Simulation summary

compound, symmetry, theory, n at 589 nm including e–h interaction
ordered K₀.₅Rb₀.₅AlS₂, "Pm, no. 6", G0W0+BSE, 1.858